## amorphous SiO2 with 4.1 OH per nm², carrying the product of O-H* + Mo(C6H6)2 → O-Mo(C6H6)(C6H6·H)*, reaction Mo(C6H6)(C6H6·H)* + H2 → MoH(C6H6)(C6H6·H)* + H* (with that H on an atom that held the fragment, and then MoC12H14 leaves to the gas), 1.45 nm² cell
rev-vdW-DF2//r2SCAN+rVV10 results
remark: not checked against measurements; a lower path may exist; one patch of a glass that a learned potential made; the precursor's own reaction is doubtful; the slab has a lower form
surface reaction barrier starting from the adsorbed state: 0.68 eV
transition-state energy referenced to the reactants at infinite separation: 0.60 eV

## Cl-passivated Si(001)-(2×1) with rebonded SB step edges, reaction GeH4(g) + Cl* → GeH3* + HCl(g) (exchange with a surface group; the two bonds swap partners) at a surface Si atom that is rebonded to a step, surface cell area 4.73 nm²
ωB97M-V//r2SCAN+rVV10 with a CCSD(T) cluster correction results
remark: not checked against measurements
barrier height referenced to the adsorbed state: 1.97 eV
apparent barrier referenced to separated reactants: 1.66 eV
reverse activation energy from the adsorbed products: 1.34 eV
overall energy barrier including desorption (largest rise from any state to a later one): 1.97 eV